intermediate in the aqueous cleavage of the Si-O bond of Si(OSiH3)(CH3)2-OSiH3 (a cluster model of a low-k organosilicate) by water (helped by NH3), 3 further explicit waters, etchant at 1 mol/L, associative path; at this point: adduct; B3LYP-D4/C-PCM; Si-O distance (bond to the leaving group) 1.894 Å
rearranged form of fluorinated monoclinic HfO2(-111), with F, then modified (O replaced by 2 F: 1.5 per nm²), recoil ejection of HfF5 from the surface, kick along the outward surface normal applied to HfF5 as a unit, bridging ligands included, 2 Hf-O, 1 Hf-F and 5 F-Hf surface bonds, Hf 3.77 Å beneath the topmost atom, 1.31 nm² supercell, T = 0 K; r2SCAN; mean Bader charge of the F bonded to it (before the kick) -0.79 e; mean Bader charge of the Hf bonded to it (before the kick) 2.71 e; mean Bader charge of the O bonded to it (before the kick) -1.29 e
a-In–Ga–Zn–O with cation ratio In:Ga:Zn = 1:2:1, O atom (bonded to 1 In, 2 Ga and 1 Zn; 2.75 Å from the defect) at interstitial H (charge -1; as H on metal; nearest metals In at 1.7 Å, Ga at 2.5 Å, Ga at 3.1 Å, Ga at 3.1 Å and In at 3.2 Å); HSE06 on r2SCAN geometries (remark: such values missed their lab check; a learned potential made the glass; usually not the lowest form at this charge); quadrupole coupling C_Q of ¹⁷O 4.85 MHz
F-covered monoclinic HfO2(-111), 18.3 F atoms/nm², reaction Hf* + 4 F* + 2 NMe3(g) → Hf vacancy + HfF4(NMe3)2(g) at a top Hf atom (originally bonded to 6 F; already out on the surface, 6.3 Å from its lattice site), on a reconstructed surface, cell area 1.31 nm²; rev-vdW-DF2//r2SCAN+rVV10 (remark: not checked against measurements; the surface has many rebuilt forms, and lower ones may exist; the surface is metastable, as it has a lower form); overall reaction energy per atom removed 0.08 eV
alpha-Al2O3, C incorporated on the O sublattice complexed with F incorporated on the O sublattice, charge 0, spin 1/2, about C1 symmetry, nucleus: O with 4 Al at 1.84 to 1.97 Å, 2.86 Å from the atom with the most spin; r2SCAN on HSE06 geometries (remark: in a test radical the isotropic part was over 25% off the all-electron value); isotropic ¹⁷O hyperfine coupling a -14.2 MHz; axial ¹⁷O hyperfine coupling b (A∥ = a + 2b) -3.61 MHz
amorphous In2O3, In atom (bonded to 6 O; 3.94 Å from the defect) at interstitial H (charge -1; as a hydroxyl; nearest metals In at 2.5 Å, In at 2.6 Å, In at 2.7 Å, In at 2.9 Å and In at 3.0 Å); HSE06 on r2SCAN geometries (remark: such values missed their lab check, which had only other elements; a learned potential made the glass; it may ionize in a larger cell; metals trap two of the electrons, and in HSE06 such forms are almost never as stable as charge +1; the sign means little, as η is near 1); quadrupole coupling C_Q of ¹¹⁵In -150 MHz
Br/Cu(110) at a coverage of 1.4 atoms/nm², recoil ejection of Br from the surface, 0.72 nm² slab at 0 K, outermost Br with 2 bonds to substrate Cu, launched at 3.864 eV along the outward normal, single run; r2SCAN molecular dynamics; gain in potential energy (at 17.26 fs) 0.60 eV; gain in potential energy (at 37.84 fs) 1.50 eV; gain in potential energy (at 62.62 fs) 2.26 eV; gain in potential energy (at 87.49 fs) 2.71 eV; gain in potential energy (at 122.26 fs) 2.95 eV
amorphous SiOCN with 11% H (modelled as Si40O40N18C10H14), reaction Si-C + H2S → Si-SH + H-C of one molecule with one Si-C bond, at one 1.98 Å bond picked for a low transition state and for a low product, with the attacked Si bonded to 2 O, 1 N and 1 C, and the leaving C to 2 H and 2 Si at angles of 97°, 109° and 140° to the bond, at the transition state; r2SCAN+rVV10 (remark: the glass is a bond-switching model); imaginary wavenumber with the rest of the glass held still 1077 cm-1; distance from the attacked Si to the leaving C 2.30 Å; distance from the attacked Si to the molecule's S 2.57 Å; distance from the molecule's S to the transferred H 1.55 Å; distance from the leaving C to the transferred H 1.50 Å